r2SCAN+rVV10 gives Na2PuGeTe4 (P2/m) a net magnetization of 0.0 μB per atom.